Computed values

Within r2SCAN+rVV10, polar orthorhombic (Pca21) ZrO<sub>2</sub> (coherent (nucleation-free) switching with polar-spacer role reversal, (001) film, 0% biaxial strain) is found to have a volume per cation site (at the transition state) of 34.00 Å³ and a computed band gap (at the transition state) of 4.7 eV.